* Ba₂Pd₄GaSb₃ (P4̄m2, #115), neutral gallium on the antimony site (4-fold site), pure-element reservoirs, 30-atom supercell: BEEF-vdW (remark: doubtful: it includes the strain energy of another functional's geometry) formation energy 0.14 eV
* Nb₂In (I4/mmm, #139), chromium-for-niobium substitution, 1-in-18 replacement: r²SCAN+rVV10 energy of substitution 0.93 eV
* SrAu₂SiTe₃Se (P1, #1): SG4 hole effective mass (harmonic mean over directions) 0.452 m_e
* Ni₂VPO₇ (Cm, #8), neutral nickel vacancy, 33 atoms per supercell: DFT-r2SCAN (remark: doubtful) calculated largest energy gap near the Fermi level 0.713 eV